Calculated properties

When CoPt2W (space group I4/mmm) is calculated with r²SCAN, the interband contribution to ε2 at 3 eV is 29 and the interband contribution to ε2 at 5 eV is 9.4.
We ran r²SCAN on O8Pd6Y (space group Fm-3m) and found that its interband contribution to ε2 at 3 eV is 9.8 and its interband contribution to ε2 at 5 eV is 4.7.
When CuNiScTi (space group F-43m) is calculated with r²SCAN, the interband contribution to ε2 at 3 eV is 12 and the interband contribution to ε2 at 5 eV is 11.
We ran r²SCAN on CrRhRuSi (space group F-43m) and found that its interband contribution to ε2 at 0.5 eV is 35, its interband contribution to ε2 at 0.75 eV is 17, its interband contribution to ε2 at 1 eV is 18, its interband contribution to ε2 at 1.25 eV is 18, its interband contribution to ε2 at 1.5 eV is 28 and its interband contribution to ε2 at 2 eV is 28.
We ran r²SCAN+rVV10 on InHfTe2 (space group R3m) and found that its interband contribution to ε2 at 0.5 eV is 13, its interband contribution to ε2 at 0.75 eV is 17, its interband contribution to ε2 at 1 eV is 25, its interband contribution to ε2 at 1.25 eV is 20, its interband contribution to ε2 at 1.5 eV is 17 and its interband contribution to ε2 at 2 eV is 9.0.
We ran r²SCAN on CHf4In2N (space group P-3m1) and found that its interband contribution to ε2 at 0.5 eV is 28, its interband contribution to ε2 at 0.75 eV is 25, its interband contribution to ε2 at 1 eV is 30, its interband contribution to ε2 at 1.25 eV is 24, its interband contribution to ε2 at 1.5 eV is 22 and its interband contribution to ε2 at 2 eV is 19.
We ran r²SCAN on MgTi2W (space group P4/mmm) and found that its interband contribution to ε2 at 0.5 eV is 55, its interband contribution to ε2 at 0.75 eV is 27, its interband contribution to ε2 at 1 eV is 31, its interband contribution to ε2 at 1.25 eV is 33, its interband contribution to ε2 at 1.5 eV is 32 and its interband contribution to ε2 at 2 eV is 22.
When Co3FeY2 (space group P63/mmc) is calculated with r²SCAN, the interband contribution to ε2 at 3 eV is 15 and the interband contribution to ε2 at 5 eV is 7.0.
We ran r²SCAN on Ca3Hf2P6Sc (space group C2/m) and found that its interband contribution to ε2 at 0.5 eV is 17, its interband contribution to ε2 at 0.75 eV is 9.0, its interband contribution to ε2 at 1 eV is 5.0, its interband contribution to ε2 at 1.25 eV is 9.8, its interband contribution to ε2 at 1.5 eV is 14 and its interband contribution to ε2 at 2 eV is 11.
We ran r²SCAN on Co7Ru (space group Fm-3m) and found that its interband contribution to ε2 at 3 eV is 18 and its interband contribution to ε2 at 5 eV is 4.9.
When B4MoV3 (space group Pmm2) is calculated with r²SCAN, the interband contribution to ε2 at 0.5 eV is 46, the interband contribution to ε2 at 0.75 eV is 33, the interband contribution to ε2 at 1 eV is 32, the interband contribution to ε2 at 1.25 eV is 36, the interband contribution to ε2 at 1.5 eV is 30 and the interband contribution to ε2 at 2 eV is 22.
We ran r²SCAN on Ag8ScZn2 (space group C2/m) and found that its interband contribution to ε2 at 3 eV is 7.4 and its interband contribution to ε2 at 5 eV is 4.8.
We ran r²SCAN on Hf6Ir5Mn (space group Immm) and found that its interband contribution to ε2 at 3 eV is 15 and its interband contribution to ε2 at 5 eV is 14.
When Pt4Si4SrY (space group P4mm) is calculated with r²SCAN, the interband contribution to ε2 at 0.5 eV is 49, the interband contribution to ε2 at 0.75 eV is 50, the interband contribution to ε2 at 1 eV is 39, the interband contribution to ε2 at 1.25 eV is 27, the interband contribution to ε2 at 1.5 eV is 16 and the interband contribution to ε2 at 2 eV is 9.7.
When IrNbRhZn (space group F-43m) is calculated with r²SCAN, the interband contribution to ε2 at 0.5 eV is 51, the interband contribution to ε2 at 0.75 eV is 41, the interband contribution to ε2 at 1 eV is 25, the interband contribution to ε2 at 1.25 eV is 18, the interband contribution to ε2 at 1.5 eV is 19 and the interband contribution to ε2 at 2 eV is 24.
We ran r²SCAN on Co3Mn3Si2 (space group R3m) and found that its interband contribution to ε2 at 0.5 eV is 30, its interband contribution to ε2 at 0.75 eV is 28, its interband contribution to ε2 at 1 eV is 20, its interband contribution to ε2 at 1.25 eV is 18, its interband contribution to ε2 at 1.5 eV is 19 and its interband contribution to ε2 at 2 eV is 19.
We ran r²SCAN on Au7Ga2Sr2 (space group C2/m) and found that its interband contribution to ε2 at 0.5 eV is 118, its interband contribution to ε2 at 0.75 eV is 61, its interband contribution to ε2 at 1 eV is 30, its interband contribution to ε2 at 1.25 eV is 20, its interband contribution to ε2 at 1.5 eV is 15 and its interband contribution to ε2 at 2 eV is 9.9.
We ran r²SCAN on Al3Zn2 (space group C2/m) and found that its interband contribution to ε2 at 0.5 eV is 209, its interband contribution to ε2 at 0.75 eV is 128, its interband contribution to ε2 at 1 eV is 83, its interband contribution to ε2 at 1.25 eV is 53, its interband contribution to ε2 at 1.5 eV is 43 and its interband contribution to ε2 at 2 eV is 24.
When CrGaMo (space group I4mm) is calculated with r²SCAN, the interband contribution to ε2 at 3 eV is 24 and the interband contribution to ε2 at 5 eV is 11.
We ran r²SCAN+rVV10 on half-Heusler lanthanum platinum bismuthide and found that its interband contribution to ε2 at 3 eV is 7.2 and its interband contribution to ε2 at 5 eV is 12.
When Ti2Cu3Al3 (space group Pmmm) is calculated with r²SCAN, the interband contribution to ε2 at 0.5 eV is 77, the interband contribution to ε2 at 0.75 eV is 44, the interband contribution to ε2 at 1 eV is 32, the interband contribution to ε2 at 1.25 eV is 21, the interband contribution to ε2 at 1.5 eV is 17 and the interband contribution to ε2 at 2 eV is 13.
We ran r²SCAN on L10 CuNi and found that its interband contribution to ε2 at 3 eV is 11 and its interband contribution to ε2 at 5 eV is 5.4.
When AuBiZr6 (space group Pm-3) is calculated with r²SCAN, the interband contribution to ε2 at 0.5 eV is 86, the interband contribution to ε2 at 0.75 eV is 63, the interband contribution to ε2 at 1 eV is 54, the interband contribution to ε2 at 1.25 eV is 60, the interband contribution to ε2 at 1.5 eV is 44 and the interband contribution to ε2 at 2 eV is 19.
We ran r²SCAN on CuRhZr4 (space group Cmmm) and found that its interband contribution to ε2 at 3 eV is 13 and its interband contribution to ε2 at 5 eV is 11.
When Ir4LaSr (space group F-43m) is calculated with r²SCAN, the interband contribution to ε2 at 3 eV is 11 and the interband contribution to ε2 at 5 eV is 7.6.
When AsGaTi4 (space group P4/mcc) is calculated with r²SCAN, the interband contribution to ε2 at 3 eV is 11 and the interband contribution to ε2 at 5 eV is 9.0.
We ran r²SCAN on Rh5Ru (space group Cmmm) and found that its interband contribution to ε2 at 0.5 eV is 241, its interband contribution to ε2 at 0.75 eV is 108, its interband contribution to ε2 at 1 eV is 71, its interband contribution to ε2 at 1.25 eV is 60, its interband contribution to ε2 at 1.5 eV is 52 and its interband contribution to ε2 at 2 eV is 35.
When Ni2RhZr2 (space group P4/mbm) is calculated with r²SCAN, the interband contribution to ε2 at 3 eV is 19 and the interband contribution to ε2 at 5 eV is 9.5.
When AlAuHf2 (space group Amm2) is calculated with r²SCAN, the interband contribution to ε2 at 0.5 eV is 37, the interband contribution to ε2 at 0.75 eV is 28, the interband contribution to ε2 at 1 eV is 31, the interband contribution to ε2 at 1.25 eV is 29, the interband contribution to ε2 at 1.5 eV is 19 and the interband contribution to ε2 at 2 eV is 14.
We ran r²SCAN on Pd2RhSc2Sn3Y (space group Amm2) and found that its interband contribution to ε2 at 0.5 eV is 3.1, its interband contribution to ε2 at 0.75 eV is 3.9, its interband contribution to ε2 at 1 eV is 12, its interband contribution to ε2 at 1.25 eV is 27, its interband contribution to ε2 at 1.5 eV is 22 and its interband contribution to ε2 at 2 eV is 24.
When CaPd6Y (space group P4/mmm) is calculated with r²SCAN, the interband contribution to ε2 at 3 eV is 18 and the interband contribution to ε2 at 5 eV is 9.0.
When GePt6Y2 (space group C2/m) is calculated with r²SCAN, the interband contribution to ε2 at 3 eV is 14 and the interband contribution to ε2 at 5 eV is 7.5.